{"compound": "TaRu3", "space_group": "Pm-3m", "system": "at the lattice parameters of VRu3", "method": "PET-OMat-S (machine-learned potential)", "K_0 [GPa]": 370}